| Formula | Symmetry | Case | Method | Remark | Result |
|---|---|---|---|---|---|
| AgZnF4 | P21/c | - | r2SCAN | - | mean vibrational wavenumber of the Ag sublattice 146 cm^-1; mean vibrational wavenumber of the Zn sublattice 184 cm^-1; mean vibrational wavenumber of the F sublattice 265 cm^-1 |
| ABW-type LiZnPO4·H2O | - | - | r2SCAN | - | electronic contribution to the dielectric constant 2.46; ε_0 − ε_∞ 2.91; refraction index 1.57; birefringence 0.028; reflectivity below the band gap 0.049; α_el 8.33 Å³ per formula unit |
| Ni3PdO6 | R3 | - | r2SCAN+U | - | vibrational Helmholtz free energy at 50 K 73 meV per atom; vibrational Helmholtz free energy at 100 K 73 meV per atom; vibrational Helmholtz free energy at 200 K 67 meV per atom; vibrational Helmholtz free energy at 298 K 54 meV per atom; vibrational Helmholtz free energy at 600 K -19 meV per atom; vibrational Helmholtz free energy at 1000 K -171 meV per atom |
| zinc-blende ZnTe | - | free carriers (electrons) | HSE06 + spin-orbit coupling | - | thermoelectric power at 300 K and a carrier density of 1e+18 cm⁻³ -225 μV/K; thermoelectric power at 300 K and a carrier density of 1e+19 cm⁻³ -77 μV/K; thermoelectric power at 300 K and a carrier density of 1e+20 cm⁻³ -71 μV/K |
| Sr2GeSe2S2 | Ama2 | electrons | HSE06 + spin-orbit coupling | - | peak τ-scaled power factor σS²/τ at 300 K 2.8 ×10¹⁰ W/(m K² s); peak τ-scaled power factor σS²/τ at 600 K 7.3 ×10¹⁰ W/(m K² s); peak τ-scaled power factor σS²/τ at 900 K 11 ×10¹⁰ W/(m K² s) |
| AlCl3 | C2/m | - | r2SCAN and r2SCAN+rVV10 | - | highest LO frequency of the IR-active modes 496 cm^-1 |
| LiVCl4 (lithium vanadium chloride) | P-1 | at 300 K | r2SCAN+U+rVV10 | - | intragranular κ_lat along the a axis (grain size 100 nm) 5.3 W m-1 K-1; κ_L along b in a single 100 nm grain 2.2 W m-1 K-1; lattice contribution to the thermal conductivity along c within one grain of size 100 nm 1.2 W m-1 K-1 |
| YCuSnSeS2 | Cmcm | - | r2SCAN + spin-orbit coupling | The undoped crystal's own electrons and holes change the coefficient by 10 μV/K or more up to 10¹⁸ per cm³ at 900 K, and the second set's often at heavier doping and lower temperature too. Those values hang on the gap, and on giving electrons and holes the same relaxation time. r2SCAN usually makes a gap too narrow. HSE06 gives these bands a gap of 1.69 eV | intrinsic thermopower at 600 K -434 μV/K; intrinsic thermopower at 900 K -308 μV/K |